DFT results

Formula  Space group  Theory  Remark  Result
Li2CaMg10  Fmmm  r²SCAN  -  permittivity at 633 nm (ε1) -21; permittivity at 633 nm (ε2) 12
Y3Mg4Ni4  Immm  r²SCAN  -  formation energy -0.19 eV per atom
Hf3Ni4As4  I-42m  r²SCAN  -  volume 17.1 Å³ per atom
YCu4Sn  F-43m  r²SCAN  elastically unstable  density 8.15 g/cm³